Simulation summary

1. InAl4BAs6 (P3m1), Sn substituting for As (site 4 of 6), 1 in 24: DFT-PBEsol substitutional energy 1.88 eV
2. rhombohedral Cu₉Zr₂Y (R3̄m): DFT-r2SCAN a 5.019 Å, length of lattice vector c 24.24 Å
3. tetragonal RhCaGeSi₂ (I4mm), neutral point defect v(Ca), 25 atoms per supercell: vdW-DF-cx density of electronic states g(E) within roughly 0.4 eV on either side of the Fermi level 0.424 states/eV per atom
4. triclinic AgTiF₆ (P1̄), neutral point defect Oᵢ, 32 atoms per supercell, pure elements as reference: DFT-HSE06 (remark: doubtful: it includes the strain energy of another functional's geometry) formation enthalpy 2.59 eV
5. tetragonal Pd₆VTa (P4/mmm), point defect Nb(Ta), 1 in every 4 substituted: DFT-r2SCAN (remark: doubtful: the average over energy may be far from the value at the Fermi level itself, and can even change the other way) electron spin polarization in an energy window around EF 65.06 %
6. Cd7S3SeTe3 (R3m), neutral Cd vacancy (site 7 of 7), 42-atom cell: HSE12 (remark: doubtful: the moment doesn't fit the electron count, so bands are partly filled on this k-mesh) calculated max. energy gap near EF 1.263 eV, calculated occupied-unoccupied gap 0.000 eV, net spin magnetization integrated over the cell 1 μB, max. atomic spin moment ms 0.282 μB
7. triclinic Bi₂La₆AsTe₃ (P1̄), neutral point defect v(La) (next to 1 As, 2 Bi and 3 Te), 36 atoms per supercell, pure elements as reference: DFT-r2SCAN formation enthalpy 2.75 eV
8. orthorhombic MgB₄ (Pnma), (001) slab, 7.4 Å thick layer: SCAN+rVV10 (remark: doubtful: it includes the strain energy of another functional's geometry) E_surf 2.54 J/m2
9. monoclinic CaCs₂Se₂ (C2/c), neutral point defect v(Cs), 30 atoms per supercell: HSE12s calculated max. energy gap near EF 3.180 eV, calculated occupied-unoccupied gap 0.000 eV
10. Mg4Sn3 (Immm): r2SCAN+rVV10 density of electronic states g(E) within roughly 0.4 eV on either side of the Fermi level 0.375 states/eV per atom
11. tetragonal ordered ZrIn₀.₅Al₀.₅ (I4̄m2), (100) slab, 4.1 Å thick layer: DFT-PBEsol E_surf 1.65 J/m2
12. monoclinic RhCs₄O₄ (C2/m): DFT-r2SCAN a 10.38 Å, length of lattice vector b 6.720 Å, length of lattice vector c 6.685 Å, volumetric mass density 5.245 g cm⁻³, mean nearest-neighbor separation 2.381 Å, conventional-cell β 108.4 degrees
13. orthorhombic Co₂CaAs₂ (Cmme): DFT-PBEsol a 5.721 Å, length of lattice vector b 5.725 Å, length of lattice vector c 9.369 Å
14. SrAg2S2 (P-3m1): HISS+SOC calculated Eg^dir 2.313 eV
15. orthorhombic InAgS₂, (100) slab, 7.0 Å thick layer: DFT-PBEsol E_surf 0.37 J/m2
16. trigonal Bi₂In₂Se₅ (P3̄m1): rVV10 a 4.252 Å, length of lattice vector c 16.38 Å